{"compound": "Mg3Sn", "space_group": "Pm-3m", "system": "(111) surface, 12.8 Å film", "method": "WC", "remark": "doubtful", "density of states within about 0.2 eV of the Fermi energy [states/eV per atom]": 0.359}